Formula  Case  Theory  Remark  C 1s XPS binding energy referred to the vacuum level of the surface before adsorption and calibrated to a single measured peak [eV]
(101) face of alpha-cristobalite SiO₂ carrying 4.9 hydroxyls per square nanometre as single silanols  C atom (in C8H19MoN2; bonded to N and 3 C; one of 2 alike) of the adsorbed product of the step O-Mo(NtBu)2(NMe2)* → O-MoH(NtBu)2* + MeN=CH2 (earlier: Mo(NtBu)2(NMe2)2 binds at O-H and loses NMe2 as HNMe2), coverage 0.61 per nm²  HSE06 ΔSCF on r²SCAN+rVV10 geometries  its lab check passed, but had no case like this; the product may have lower forms  291.27